Within r2SCAN, Pt2 Si2 Tb1 [I4/mmm] is found to have a R at λ = 450 nm of 42 %, a R at λ = 550 nm of 50 %, a R at λ = 633 nm of 52 % and a R at λ = 650 nm of 54 %. Within r2SCAN, In1 Pd2 Y2 [C2/c] is found to have a R at λ = 450 nm of 40 %, a R at λ = 550 nm of 54 %, a R at λ = 633 nm of 63 % and a R at λ = 650 nm of 64 %.